First-principles data

Within rev-vdW-DF2, PbZnSSe (R3m) is found to have a density of 5.727 g/cm³, a mean distance to the nearest neighbour of 2.538 Å, a lattice constant a of 3.951 Å, a lattice constant c of 24.68 Å and a mean distance from the Zn site to its 4 nearest neighbours of 2.420 Å.

MgZn2O3 (Cm, #8) was studied in GGA-PBE, where its density equals 4.561 g/cm³, its mean distance to the nearest neighbour equals 1.995 Å, its lattice constant a equals 17.08 Å, its lattice constant b equals 3.298 Å, its lattice constant c equals 5.250 Å and its β of the conventional cell equals 90.00 °.

Within GGA-PBEsol, LuScInN3 (Imm2, #44) is found to have a density of 8.502 g/cm³, a mean distance to the nearest neighbour of 2.270 Å, a lattice constant a of 3.274 Å, a lattice constant b of 4.625 Å, a lattice constant c of 9.718 Å and a mean distance from the Lu site to its 6 nearest neighbours of 2.309 Å.

Within r²SCAN, LiMoC2 (R-3m, #166) is found to have a density of 4.991 g/cm³, a mean distance to the nearest neighbour of 2.151 Å, a lattice constant a of 3.090 Å, a lattice constant c of 15.32 Å and a mean distance from the C site to its 6 nearest neighbours of 2.198 Å.

Within GGA-PBEsol, Co2Pt2VGe (P-6m2, #187) (remark: doubtful) is found to have a density of 13.09 g/cm³, a mean distance to the nearest neighbour of 2.424 Å, a lattice constant a of 4.205 Å, a lattice constant c of 5.233 Å and a mean distance from the V site to its 11 nearest neighbours of 2.617 Å.

WTaIr2Co4 (Amm2, #38) was studied in GGA-PBEsol, where its density equals 16.28 g/cm³, its mean distance to the nearest neighbour equals 2.542 Å, its lattice constant a equals 4.174 Å, its lattice constant b equals 5.289 Å, its lattice constant c equals 9.100 Å and its mean distance from the Ta site to its 12 nearest neighbours equals 2.625 Å.

CoCdB2 (Amm2, #38) was studied in GGA-PBEsol, where its density equals 7.488 g/cm³, its mean distance to the nearest neighbour equals 2.014 Å, its lattice constant a equals 2.943 Å, its lattice constant b equals 2.731 Å, its lattice constant c equals 10.65 Å and its mean distance from the Cd site to its first shell of neighbours equals 2.658 Å.

HfGeSi2Se8 (P3m1, #156) was studied in r²SCAN, where its density equals 2.652 g/cm³, its mean distance to the nearest neighbour equals 2.276 Å, its lattice constant a equals 7.470 Å and its lattice constant c equals 12.17 Å.

BaCaTi2O6 (Fm-3m) (+2% biaxial strain in the (110) plane) was studied in GGA-PBEsol, where its density equals 4.990 g/cm³, its mean distance to the nearest neighbour equals 2.123 Å, its shortest distance from Ca to its first shell of neighbours equals 2.730 Å, its longest distance from Ca to its first shell of neighbours equals 2.820 Å and its strain normal to the (110) plane equals -1.244 %.

AlI (C2/m) was studied in rev-vdW-DF2, where its density equals 4.074 g/cm³, its mean distance to the nearest neighbour equals 2.774 Å, its lattice constant a equals 14.02 Å, its lattice constant b equals 3.888 Å, its lattice constant c equals 18.84 Å and its β of the conventional cell equals 102.2 °.

TlBiSe2 (R-3m, #166) was studied in GGA-PBEsol, where its density equals 8.240 g/cm³, its mean distance to the nearest neighbour equals 3.011 Å, its lattice constant a equals 4.240 Å, its lattice constant c equals 22.18 Å and its mean distance from the Se site to its 6 nearest neighbours equals 3.072 Å. As measured, TlBiSe2 (R-3m) has a = 4.25, c = 22.3 Å (x-ray diffraction).

Within GGA-PBEsol, L12 NiAu3 (Pm-3m, #221) is found to have a density of 17.52 g/cm³, a mean distance to the nearest neighbour of 2.792 Å, a lattice constant a of 3.949 Å and a mean distance from the Ni site to its 12 nearest neighbours of 2.792 Å.

InSb3Te6 (R3m, #160) was studied in PBE+D3(BJ), where its density equals 6.656 g/cm³, its mean distance to the nearest neighbour equals 3.010 Å, its lattice constant a equals 4.274 Å, its lattice constant c equals 58.92 Å and its mean distance from the In site to its 6 nearest neighbours equals 3.012 Å.

Within GGA-PBEsol, Sr2NbTiO6 (I4/m) is found to have a density of 5.549 g/cm³, a mean distance to the nearest neighbour of 2.108 Å, a lattice constant a of 5.573 Å, a lattice constant c of 7.941 Å and a mean distance from the Nb site to its 6 nearest neighbours of 1.997 Å.

Within GGA-PBE, SrZnS2 (R-3m) is found to have a density of 4.135 g/cm³, a mean distance to the nearest neighbour of 2.728 Å, a lattice constant a of 3.975 Å, a lattice constant c of 19.12 Å and a mean distance from the Sr site to its 6 nearest neighbours of 2.950 Å.

HfSiO4 (P2_1/c, #14) was studied in GGA-PBEsol, where its density equals 7.552 g/cm³, its mean distance to the nearest neighbour equals 1.826 Å, its lattice constant a equals 5.304 Å, its lattice constant b equals 4.544 Å, its lattice constant c equals 5.278 Å and its β of the conventional cell equals 110.7 °. Experiment gives HfSiO4 (hafnon, zircon type, I41/amd) a density of 7 g/cm³.